Calculated properties

θ-alumina, nearest-neighbor V_Al–Hf_Al pair, charge +1, spin 3/2, on the Al site with 4 O at a mean 1.77 Å and the Al site with 4 O at a mean 1.77 Å, about Cs symmetry, nucleus: Al with 6 O at 1.87 to 2.00 Å, 1.89 Å from the atom with the most spin, mean of 2 alike
functional: hybrid DFT (HSE06)
remark: the ground state is unsure; the isotropic part lacks core polarization
isotropic ²⁷Al hyperfine coupling a: -7.41 MHz
axial ²⁷Al hyperfine coupling b (A∥ = a + 2b): 0.37 MHz

wurtzite aluminum nitride, nearest-neighbor Zn_Al–C_N pair, charge -1, spin 1/2, about C3v symmetry, nucleus: Al with 4 N at 1.86 to 1.90 Å, 4.89 Å from the atom with the most spin, mean of 3 alike
functional: r2SCAN on HSE06 geometries
remark: the isotropic part lacks core polarization
isotropic ²⁷Al hyperfine coupling a: 4.87 MHz
axial ²⁷Al hyperfine coupling b (A∥ = a + 2b): 0.89 MHz

cubic Y2O3 [Ia-3], Al on Y's site next to N on O's site, charge 0, spin 1/2, on the Y site with 6 O at a mean 2.28 Å, about C1 symmetry, nucleus: Al with 3 O at 1.84 to 1.88 Å and 1 N at 1.95 Å, part of the defect, 1.95 Å from the atom with the most spin
functional: DD-PBE0 on HSE06 geometries
remark: the isotropic part lacks core polarization
isotropic ²⁷Al hyperfine coupling a: -35.6 MHz
axial ²⁷Al hyperfine coupling b (A∥ = a + 2b): -0.69 MHz

HZO [Pc], nearest-neighbor Ta_Hf–Al_Hf pair, polar orthorhombic phase, Hf and Zr in alternate (001) planes, charge +1, spin 1/2, about C1 symmetry, nucleus: Al with 6 O at 1.91 to 1.98 Å, part of the defect, 1.95 Å from the atom with the most spin
functional: PBEsol on HSE06 geometries
remark: the isotropic part lacks core polarization
isotropic ²⁷Al hyperfine coupling a: -22.9 MHz
axial ²⁷Al hyperfine coupling b (A∥ = a + 2b): 0.69 MHz

diamond (carbon), nearest-neighbor V_C–Al_C pair, charge -1, spin 1, about D3d symmetry, nucleus: Al with 6 C at 2.02 Å, part of the defect, 2.02 Å from the atom with the most spin
functional: DD-PBE0 on HSE06 geometries
remark: the isotropic part lacks core polarization
isotropic ²⁷Al hyperfine coupling a: -72.4 MHz
axial ²⁷Al hyperfine coupling b (A∥ = a + 2b): 1.46 MHz